Simulation summary

crystal; case; theory; remark; average length of the stretching bonds [angstrom]
α-cristobalite SiO2(101) with 4.9 single silanols per nm²; "band of the C-O stretch of CO bonded to Ru (the lower in wavenumber of 2 such; one mode per cell) at the reacting site after the step O-H* + RuCpEt(CO)2 → O-Ru(C5H5)(CO)2* + C2H6, 1.6 nm² cell"; rev-vdW-DF2; the product may have lower forms; 1.160